Computed values

orthorhombic CsBa2PuO5 [Immm] by r2SCAN shifted to the HSE06 gap => lowest photon energy with direct absorption coefficient α_dir ≥ 1 μm⁻¹ 3.51 eV, computed E_onset − Eg 0.81 eV, lowest photon energy with direct absorption coefficient α_dir ≥ 10 μm⁻¹ 5.19 eV, coefficient of direct absorption for 589 nm light 0.00 per μm, theoretical maximum power conversion efficiency of a 0.5 μm thick solar cell from direct absorption 2.0 %
hexagonal Rb3W2Cl9 [P63/mmc] by r2SCAN+U+rVV10 shifted to the HSE06 gap => lowest photon energy with direct absorption coefficient α_dir ≥ 1 μm⁻¹ 3.21 eV, computed E_onset − Eg 0.11 eV, lowest photon energy with direct absorption coefficient α_dir ≥ 10 μm⁻¹ 3.40 eV, coefficient of direct absorption for 589 nm light 0.00 per μm, theoretical maximum power conversion efficiency of a 0.5 μm thick solar cell from direct absorption 2.6 %
monoclinic C14H12Fe2N2O6 [P21/c] by r2SCAN+rVV10 shifted to the HSE06 gap => lowest photon energy with direct absorption coefficient α_dir ≥ 1 μm⁻¹ 3.57 eV, computed E_onset − Eg 0.04 eV, lowest photon energy with direct absorption coefficient α_dir ≥ 10 μm⁻¹ 3.60 eV, coefficient of direct absorption for 589 nm light 0.00 per μm, theoretical maximum power conversion efficiency of a 0.5 μm thick solar cell from direct absorption 0.9 %
rhombohedral BiFeO3 [R3c] by r2SCAN+U shifted to the HSE06 gap => lowest photon energy with direct absorption coefficient α_dir ≥ 1 μm⁻¹ 3.48 eV, computed E_onset − Eg 0.05 eV, lowest photon energy with direct absorption coefficient α_dir ≥ 10 μm⁻¹ 3.63 eV, coefficient of direct absorption for 589 nm light 0.00 per μm, theoretical maximum power conversion efficiency of a 0.5 μm thick solar cell from direct absorption 1.3 %
tetragonal Rb2SrP4O12 [I-4] by r2SCAN shifted to the HSE06 gap => lowest photon energy with direct absorption coefficient α_dir ≥ 1 μm⁻¹ 8.37 eV, computed E_onset − Eg 0.81 eV, lowest photon energy with direct absorption coefficient α_dir ≥ 10 μm⁻¹ 9.37 eV, coefficient of direct absorption for 589 nm light 0.00 per μm, theoretical maximum power conversion efficiency of a 0.5 μm thick solar cell from direct absorption 0.0 %
monoclinic KPb2Cl5 (potassium lead chloride) [P21/c] by r2SCAN+rVV10 shifted to the HSE06 gap => lowest photon energy with direct absorption coefficient α_dir ≥ 1 μm⁻¹ 4.76 eV, computed E_onset − Eg 0.17 eV, lowest photon energy with direct absorption coefficient α_dir ≥ 10 μm⁻¹ 4.96 eV, coefficient of direct absorption for 589 nm light 0.00 per μm, theoretical maximum power conversion efficiency of a 0.5 μm thick solar cell from direct absorption 0.0 %
gaudefroyite (Ca4Mn3O3(BO3)3(CO3)) by r2SCAN+U shifted to the HSE06 gap => lowest photon energy with direct absorption coefficient α_dir ≥ 1 μm⁻¹ 3.56 eV, computed E_onset − Eg 0.22 eV, lowest photon energy with direct absorption coefficient α_dir ≥ 10 μm⁻¹ 4.04 eV, coefficient of direct absorption for 589 nm light 0.00 per μm, theoretical maximum power conversion efficiency of a 0.5 μm thick solar cell from direct absorption 1.0 %
monoclinic UTiO5 [C2/c] by r2SCAN shifted to the HSE06 gap => lowest photon energy with direct absorption coefficient α_dir ≥ 1 μm⁻¹ 3.61 eV, computed E_onset − Eg 0.08 eV, lowest photon energy with direct absorption coefficient α_dir ≥ 10 μm⁻¹ 3.76 eV, coefficient of direct absorption for 589 nm light 0.00 per μm, theoretical maximum power conversion efficiency of a 0.5 μm thick solar cell from direct absorption 0.9 %